Computed values

Formula; Case; Functional; Remark; Result
polar orthorhombic (Pca21) ZrO2 with Ge on 6.25% of the cation sites, with the dopants filling adjacent cation planes in turn, normal to the polar phase's c axis; stress-free, Zr30Ge2O64 cell; r2SCAN+rVV10; -; "average Born effective charge of Ge 4.32 e; average Born effective charge of Zr 5.37 e; average Born effective charge of O -2.65 e"
amorphous Ga-Zn oxide (Ga:Zn = 1:5); "Ga atom (neighbours O at 1.82, 1.83, 1.88 and 1.91 Å; nearest metal Zn at 2.75 Å; 4.31 Å from the defect) at an O vacancy holding one H (charge 0; as H on metal; the missing O was bonded to 2 Ga and 1 Zn; nearest metals Ga at 1.9 Å, Ga at 2.0 Å, Ga at 2.5 Å, Zn at 2.5 Å and Zn at 3.1 Å)"; r²SCAN; "not checked against measurements; a learned potential made the glass; this method's Ga and In couplings were 30 to 70% too small in two measured radicals; the isotropic part lacks core polarization; this form is never the stable one in HSE06"; "Fermi contact term of the ⁶⁹Ga nucleus -26.9 MHz; principal ⁶⁹Ga hyperfine coupling constant of smallest magnitude -26.7 MHz; gallium-69 principal hyperfine parameter A of intermediate magnitude -26.9 MHz; largest-magnitude ⁶⁹Ga A-tensor principal component -27.2 MHz"
gaseous ZnF; name: zinc monofluoride; ωB97X-D3(BJ); -; "Zn partial atomic charge (Hirshfeld) 0.40 e; F partial atomic charge (Hirshfeld) -0.40 e; Hirshfeld spin density on Zn 0.91; Hirshfeld spin density on F 0.10"
a-In–Ga–Zn–O with cation ratio In:Ga:Zn = 1:3:6; "Zn atom (bonded to 4 O; 3.44 Å from the defect) at an O vacancy (charge +2; the missing O was bonded to 1 Ga and 3 Zn; nearest metals Zn at 1.9 Å, Zn at 2.4 Å, Ga at 2.8 Å, Zn at 3.0 Å and Zn at 3.1 Å)"; LAK on r2SCAN geometries; "such values missed their lab check; a learned potential made the glass"; electric quadrupole interaction constant C_Q(⁶⁷Zn) 18.0 MHz
amorphous indium-zinc oxide (1:3 In:Zn); "O atom (bonded to 1 In and 3 Zn; 4.00 Å from the defect) at an O vacancy (charge 0; the missing O was bonded to 2 In and 1 Zn; nearest metals Zn at 1.6 Å, In at 1.9 Å, In at 2.3 Å, Zn at 2.7 Å and Zn at 3.1 Å)"; LAK on r2SCAN geometries; "such values missed their lab check; a learned potential made the glass; it may ionize in a larger cell"; nuclear quadrupole coupling constant C_Q of ¹⁷O 2.95 MHz
GaN; point defect v_N, most stable configuration of each charge state; DD-r2SCAN; not checked against measurements; "(0/+1) level relative to the valence band maximum 3.32 eV; pressure dependence of the (+1/0) level above E_V, d(E_T − E_V)/dP -5 meV/GPa; pressure coefficient of the energy separation from the (+1/0) level up to the CBM 42 meV/GPa"
CH2CHC(ads) on β-Mo2N(001) (Mo/N-term.); -; rev-vdW-DF2; "this method missed its lab check; the program warned about an electronic state"; energy of formation from CH4(g) and H2(g) 2.12 eV
single Ag-for-Rh substitution in the uppermost atomic plane of Rh(111); -; RPBE on rescaled rev-vdW-DF2 geometries; the same calculation in rev-vdW-DF2 missed its lab check on pure metals; "substitution energy of Ag for Rh relative to bulk Ag and bulk Rh 0.07 eV; E_segr from a like site at 4.3 Å depth to this site (negative if exothermic) -1.14 eV"
GaF3(01-12) carrying one additional GaF3 formula unit; reaction Ga* + 3 F* + 2 CH4(g) → GaF(CH3)2(g) + 2 HF(g) at the added Ga atom (originally bonded to 6 F), A = 2.01 nm² per surface cell; HSE06-D3(BJ)//r2SCAN+rVV10; r2SCAN+rVV10 missed its lab check on which materials etch; overall ΔE per removed atom 3.90 eV
ion-pair production in the gas phase (e + B(CF3)Cl2 → BCl2⁺ + CF3⁻ + e); -; ωB97M-V//ωB97X-D3(BJ); not checked against measurements; reaction threshold energy from thermochemistry at 0 K 9.78 eV
wurtzite GaN co-doped with Ca (8.33% of cation sites) and Zr (8.33% of cation sites); (0001) film, biaxial strain ε = +2%, one Ga40Ca4Zr4N48 quasirandom cell, no domain walls; PBEsol; not checked against measurements; "e33 piezoelectric coefficient 1.52 C/m²; e31 piezoelectric coefficient -0.30 C/m²; e15 piezoelectric coefficient -0.20 C/m²; e31,f piezoelectric coefficient of a substrate-clamped film -0.88 C/m²"
amorphous SiO2 of low density; reaction Si-O + H2O → Si-OH + H-O of one molecule with one Si-O bond, at one 1.63 Å bond picked for a low transition state and for a low product, with the attacked Si bonded to 4 O, and the leaving O to 2 Si at an angle of 160° to the bond; r2SCAN+rVV10; "barely checked against measurements; the glass is a bond-switching model; probably about 0.2 eV too low, to judge by coupled cluster on molecules"; "transition-state energy relative to the gas-phase molecule and pristine glass 0.46 eV; barrier height from the molecule's lowest-energy configuration adjacent to the bond 1.02 eV"
*CH3CH → *CH3 + *CH on the Si-terminated (10-12) facet of NbSi2; -; RPBE//rev-vdW-DF2; -; activation energy (E_a) relative to the adsorbed reactant state 1.85 eV
Cl at an interstitial site in amorphous In-Ga-Zn oxide (In:Ga:Zn = 3:2:1 at. ratio); site average, E_F at the conduction-band edge, referenced to ½Cl2; HISS; "a learned potential made the glass; not checked against measurements"; E_form, charge state -1 -0.90 eV
Mo (110), bare; "reaction Mo(NtBu)2(NMe2)2 → Mo(NtBu)(NMe2)2* + NtBu* (Mo(NtBu)2(NMe2)2 = bis(tert-butylimido)bis(dimethylamido)molybdenum) at a full inhibitor layer of trimethoxy(propyl)silane (bound by Si(nPr)(OMe)3 → SiC5H13O2* + CH2O* + ½ H2; 2.0 per nm²), 1.54 nm² periodic slab, gas held at 10 Pa"; transition-state theory on r2SCAN+rVV10; "not checked against measurements; from a constrained structure, not a true saddle; its electronic state is in doubt; with estimated vibrations"; "log10(A / s⁻¹) for the reaction from the adsorbed state at 250 °C 9.5; log10 of the forward rate constant from the adsorbed state (s⁻¹) at 250 °C -56.0"
amorphous indium-gallium oxide (1:2 In:Ga); "Ga atom (neighbours O at 1.79, 1.80, 1.93 and 1.96 Å; nearest metal Ga at 3.05 Å; 2.15 Å from the defect) at an O vacancy (charge +2; the missing O was bonded to 1 In and 2 Ga; nearest metals In at 1.9 Å, Ga at 2.0 Å, Ga at 2.1 Å, In at 3.3 Å and In at 3.4 Å)"; r²SCAN; "such values missed their lab check; a learned potential made the glass; includes a lasting rearrangement of the glass; the sign means little, as η is near 1"; "C_Q(⁷¹Ga) 28.2 MHz; asymmetry parameter η of the electric field gradient tensor 0.89"
fluorite-type NiSi2; point defect Al_Si; RPBE; not checked against measurements; "V_rel 0.4 Å^3; biaxial strain coefficient of the formation energy, (001) plane, tensile strain positive -2 meV/%; slope of defect formation energy vs. axial tensile strain, uniaxial stress in the [100] direction -1 meV/%"
gas-phase dissociation SiMe3(SMe)⁺ → SiMe3⁺ + SMe; -; ωB97M-V//ωB97X-D3(BJ); not checked against measurements; ΔE_diss(0 K) 1.64 eV
unsupported 4-cation-layer ZrO2 (211) slab cleaved from the antipolar Pbca phase; indices based on a 10.1 × 5.3 × 5.1 Å unit cell, bare surfaces; PBEsol on r2SCAN+rVV10 geometries; not checked against measurements; "surface energy (mean of both faces) 1.2 J/m²; ΔE_tot w.r.t. the bulk P21/c phase 464.8 meV per cation; energy of the uncleaved crystal above the bulk monoclinic phase (space group P21/c) 41.0 meV per cation; absolute electrostatic potential energy difference between the vacuum regions on either side of the slab 0.00 eV"
Sr-substituted polar orthorhombic Hf0.5Zr0.5O2 with Sr on 3.12% of cation sites and 1.56% of the O sites vacant to compensate it; (001) film, +2% epitaxial strain, one Zr16Hf15SrO63 SQS supercell; r²SCAN; not checked against measurements; calculated band gap E_g (counting any defect levels) 4.0 eV
a-In–Ga–Zn–O with cation ratio In:Ga:Zn = 4:1:1; "O atom (bonded to 4 In; 3.93 Å from the defect) at an O vacancy holding one H (charge +1; as H on metal; the missing O was bonded to 1 In and 2 Ga; nearest metals Ga at 1.8 Å, In at 2.3 Å, Ga at 2.7 Å, In at 3.6 Å and In at 3.6 Å)"; r²SCAN; "not checked against measurements; a learned potential made the glass; without the cell's charged background, about 0.2 eV higher per unit of positive charge; with the core hole its sign may differ"; "initial-state O 1s core-level binding energy shift relative to the O average in the defect-free film 0.38 eV; initial-state contribution to the O 1s binding energy shift, referenced to the same atom with no defect present -0.06 eV"
Al(CH3)3Cl on Al/Co-terminated CoAl(110); -; RPBE//rev-vdW-DF2; "the same calculation in rev-vdW-DF2 missed its lab check; some starts fell apart, so it may be short-lived"; formation energy w.r.t. Al(s) + CH4(g) + HCl(g) + H2(g) 1.20 eV
hydroxylated α-Al2O3(0001), with 15.3 bridging OH per nm²; gain peak (mostly the antisymmetric C-H stretch of CH3 bonded to O) in the infrared difference spectrum (after less before, reacting groups only, field normal to the surface, 20 cm-1 line width) of the step O-H* + Hf(OMe)4 → O-Hf(OMe)3* + MeOH, 1.4 nm² cell; r2SCAN+rVV10; "such values missed their lab check in r2SCAN+rVV10; the product may have lower forms"; harmonic wavenumber 3003 1/cm
MgO; point defect Au_Mg, q = +1, S = 2/2, without phonon–carrier scattering, n_def = 1×10²⁰ cm⁻³; HSE06 (partly with r2SCAN force constants) + T-matrix and Boltzmann transport; "the same calculation in r2SCAN missed its lab check on dopants that give free carriers; leaves out scattering by the defect's spin or reorientation"; "average inverse relaxation time for phonon-defect scattering at 2 THz (mass term only) 13 ns⁻¹; average inverse relaxation time for phonon-defect scattering at 3 THz (mass term only) 570 ns⁻¹; average inverse relaxation time for phonon-defect scattering at 4 THz (mass term only) 170 ns⁻¹; average inverse relaxation time for phonon-defect scattering at 6 THz (mass term only) 46 ns⁻¹; average inverse relaxation time for phonon-defect scattering at 8 THz (mass term only) 26 ns⁻¹; average inverse relaxation time for phonon-defect scattering at 12 THz (mass term only) 22 ns⁻¹"